{"formula": "otherwise H-covered Si(110)", "case": "band of the Si-H stretch of SiH bonded to three Si (the higher in wavenumber of 2 such; one mode per cell) at the reacting site after the step SiH3CH3(g) → SiH3* + CH3* (at two bonded surface atoms (bare Si and bare Si)), 1.3 nm² cell", "xc": "rev-vdW-DF2", "remark": "not checked against measurements; the product may have lower forms", "infrared intensity (per cell, field normal to the surface) [km/mol]": 6.6}
{"formula": "adsorbate-free Cu(111)", "case": "band of the Mo-O stretch of O bonded to Mo (one mode per cell) at the reacting site after the step MoOCl4 → MoOCl3* + Cl*, cell area 0.9 nm²", "xc": "DFT (PBEsol)", "remark": "not checked against measurements; the product may have lower forms", "infrared intensity (per cell, field normal to the surface) [km/mol]": 24}
{"formula": "α-cristobalite SiO2(101) surface with 4.9 single silanol groups per nm²", "case": "band of the O-H stretch of OH bonded to Hf (the 2nd highest in wavenumber of 3 such; one mode per cell) at the reacting site before the step Hf-O-H* + Hf(NMe2)4 → Hf-O-Hf(NMe2)3* + HNMe2 (earlier: HfCl4 binds at O-H and loses Cl as HCl, then H2O replaces the grafted group's Cl with OH, releasing HCl (three times)), cell area 1.6 nm²", "xc": "DFT (PBEsol)", "remark": "not checked against measurements", "infrared intensity (per cell, field normal to the surface) [km/mol]": 1.2}
{"formula": "hydroxylated monoclinic HfO2(001), with 7.6 bridging OH per nm²", "case": "band of the O-H stretch of hydrogen-bonded OH bonded to two Hf (the lower in wavenumber of 2 such; one mode per cell) at the reacting site after the step O-H* + MoO2Cl2 → O-MoO2Cl* + HCl, 1.1 nm² cell", "xc": "DFT (PBEsol)", "remark": "not checked against measurements; the product may have lower forms; rough, from few k-points", "infrared intensity (per cell, summed over both in-plane directions) [km/mol]": 3400}
{"formula": "adsorbate-free Ru(0001)", "case": "band of the bend of SiH bonded to three Ru (the higher in wavenumber of 2 such; one mode per cell) at the reacting site after the step SiH3(NiPr2) → SiH3* + NiPr2*, cell area 1.0 nm²", "xc": "r2SCAN+rVV10", "remark": "not checked against measurements; the product may have lower forms", "infrared intensity (per cell, field normal to the surface) [km/mol]": 0.0}
{"formula": "amorphous InGaZnO4 with a surface OH density of 6.9 nm⁻²", "case": "band of the bend of OH bonded to Ga and In (mixed with the scissor of SiH2 bonded to two O; the 2nd highest in wavenumber of 5 such; one mode per cell) at the reacting site after the step O-SiH2(NEt2)* + H2O → O-SiH2(OH)* + HNEt2 (earlier: SiH2(NEt2)2 binds at O-H and loses NEt2 as HNEt2), cell area 1.2 nm²", "xc": "rev-vdW-DF2", "remark": "not checked against measurements; one small patch, and a learned potential made the glass; the product may have lower forms", "infrared intensity (per cell, field normal to the surface) [km/mol]": 1.8}
{"formula": "adsorbate-free Rh(111)", "case": "band of the skeletal bend at C bonded to Ni, O and Rh (mixed with the antisymmetric Ni-C stretch of C bonded to Ni, O and Rh; the lower in wavenumber of 2 such; one mode per cell) at the reacting site after the step Ni(CO)4 → Ni(CO)3* + CO*, cell area 1.0 nm²", "xc": "DFT (PBEsol)", "remark": "not checked against measurements; the product may have lower forms", "infrared intensity (per cell, field normal to the surface) [km/mol]": 0.0}
{"formula": "4H-SiC(0001) with one Si–OH bond at every outermost Si atom", "case": "band of the bend of OH bonded to Si (mixed with the symmetric N-C stretch of CH3 bonded to N; the 3rd highest in wavenumber of 4 such; one mode per cell) at the reacting site after the step O-H* + Hf(NMe2)4 → O-Hf(NMe2)3* + HNMe2, cell area 1.0 nm²", "xc": "r2SCAN+rVV10", "remark": "not checked against measurements; an idealized termination; the product may have lower forms", "infrared intensity (per cell, field normal to the surface) [km/mol]": 4.6}
{"formula": "AlN(10-10) with all Al on-top sites singly occupied by NH2 and all N on-top sites by H", "case": "band of the N-H stretch of hydrogen-bonded NH bonded to three Al (one mode per cell) at the reacting site after the step N-H* + N-Hf(NH2)3* → (N)2Hf(NH2)2* + NH3 (earlier: HfCl4 binds at N-H and loses Cl as HCl, then NH3 replaces the grafted group's Cl with NH2, releasing HCl (three times)), cell area 0.9 nm²", "xc": "DFT (PBEsol)", "remark": "not checked against measurements; the product may have lower forms", "infrared intensity (per cell, field normal to the surface) [km/mol]": 35}
{"formula": "β-Si3N4(0001) with NH2 and NH coverages of 6.0 and 6.0 nm⁻²", "case": "band of the rock of CH3 bonded to N (the lower in wavenumber of 2 such; 2 modes per cell) at the reacting site before the step N-Hf(NH2)(NEtMe)2* + NH3 → N-Hf(NH2)2(NEtMe)* + HNEtMe (earlier: Hf(NEtMe)4 binds at N-H and loses NEtMe as HNEtMe, then NH3 replaces the grafted group's NEtMe with NH2, releasing HNEtMe), cell area 1.5 nm²", "xc": "DFT (PBEsol)", "remark": "not checked against measurements; rough, from few k-points", "infrared intensity (per cell, summed over both in-plane directions) [km/mol]": 7.9}
{"formula": "uncovered InP(110)", "case": "band of the umbrella of CH3 bonded to N (mixed with the antisymmetric deformation of CH3 bonded to Si; 2 modes per cell) at the reacting site after the step SiMe3(NMe2) → SiMe3* + NMe2*, cell area 1.5 nm²", "xc": "r2SCAN+rVV10", "remark": "not checked against measurements; the product may have lower forms", "infrared intensity (per cell, field normal to the surface) [km/mol]": 4.3}
{"formula": "Si0.5Ge0.5(100) surface with OH on the dimer Si and H on the dimer Ge, in a zigzag pattern along each row", "case": "band of the antisymmetric Hf-N stretch of N bonded to two C and Hf (mixed with the rock of CH3 bonded to N; symmetric N-C stretch of CH3 bonded to N; 2 modes per cell) at the reacting site after the step O-H* + Hf(NMe2)4 → O-Hf(NMe2)3* + HNMe2, cell area 1.2 nm²", "xc": "DFT (PBEsol)", "remark": "not checked against measurements; one random arrangement of the alloy; the product may have lower forms", "infrared intensity (per cell, field normal to the surface) [km/mol]": 1.1}
{"formula": "GaN(0001), with OH on three in four of the top Ga atoms and H2O on the rest", "case": "band of the Ga-O stretch of OH bonded to Ga (mixed with the torsion of OH bonded to Ga; 10 modes per cell), 1.0 nm² cell", "xc": "r2SCAN+rVV10", "remark": "not checked against measurements; the slab has an unscreened polarization field", "infrared intensity (per cell, field normal to the surface) [km/mol]": 110}
{"formula": "Ir(111), with a quarter layer of O in fcc hollows (2×2)", "case": "band of the Ru-O stretch of O bonded to two Ir and Ru (one mode per cell) at the reacting site after the step RuCp2 → Ru(C5H5)* + C5H5*, 1.0 nm² cell", "xc": "r2SCAN+rVV10", "remark": "not checked against measurements; the product may have lower forms", "infrared intensity (per cell, field normal to the surface) [km/mol]": 0.1}
{"formula": "bare Mo(110)", "case": "band of the skeletal bend at N bonded to two C and two Mo (mixed with the Mo-N stretch of N bonded to two C and two Mo; the lower in wavenumber of 2 such; one mode per cell) at the reacting site after the step NMe2* → MeN=CH2* + H* (earlier: NMe2 is adsorbed alone), 1.1 nm² cell", "xc": "r2SCAN+rVV10", "remark": "not checked against measurements; the product may have lower forms", "infrared intensity (per cell, field normal to the surface) [km/mol]": 0.4}
{"formula": "hydroxylated α-Al2O3(0001) (15.3 bridging OH/nm²)", "case": "band of the O-H stretch of hydrogen-bonded OH bonded to two Al (the higher in wavenumber of 2 such; 2 modes per cell) at the reacting site after the step O-H* + MoOCl4 → O-MoOCl3* + HCl, cell area 1.4 nm²", "xc": "DFT (PBEsol)", "remark": "not checked against measurements; the product may have lower forms", "infrared intensity (per cell, field normal to the surface) [km/mol]": 82}